Calculated properties

Task: estimate the DFT-r2SCAN result for an O atom (bonded to 2 Ga and 1 Zn; 3.92 Å from the defect) at interstitial H (charge +1; as a hydroxyl; nearest metals Ga at 2.4 Å, Ga at 2.4 Å, Ga at 2.7 Å, Ga at 2.8 Å and Ga at 3.2 Å) in amorphous oxide with a metal composition of In:Ga:Zn = 1:2:1 (remark: not checked against measurements; a learned potential made the glass; includes a lasting rearrangement of the glass; without the cell's charged background, about 0.2 eV higher per unit of positive charge; with the core hole its sign may differ).
Answer: initial-state ΔBE(O 1s) vs. the O mean in the defect-free film 0.17 eV and O 1s binding energy shift without final-state effects, relative to the same atom in the absence of the defect -0.08 eV

Task: estimate the HSE06 ΔSCF on r2SCAN+rVV10 geometries result for a Cl atom (in Cl5Si2; bonded to Si; Cl-Si 2.17 Å) of reacted Si2Cl6 (split into Cl5Si2 (on Hf and O) and Cl (on Hf)) on OH-terminated m-HfO₂(1̄11) (terminal OH: 2.3 nm⁻², bridging OH: 2.3 nm⁻²) (coverage 0.76 per nm²) (remark: not checked against measurements; other products may be lower).
Answer: E_B(Cl 2p3/2) − E_B(Cl 2p3/2, Cl bonded to Si in Si₂Cl₆ gas) -3.15 eV

Q: What does r2SCAN-D4//PBE0-D3(BJ) give for the gas-phase reaction SiH3(NiPr2) → SiH3(NHiPr) + propene (remark: not checked against measurements)?
A: The ΔrH(298 K) is 62.2 kJ mol⁻¹.

Task: estimate the r2SCAN+rVV10//rev-vdW-DF2 result for Si-terminated hexagonal MoSi₂(101̄1) with an adsorbed layer of NH (1.07 nm² cell) (remark: not checked against measurements; the surface itself rearranges).
Answer: mean reaction energy per adsorbate for forming the adlayer from NH₃(g) and H₂(g), at 13.1 nm⁻² -0.50 eV and mean reaction energy per adsorbate for forming the adlayer from NH₃(g) and H₂(g), at 15.9 nm⁻² -0.43 eV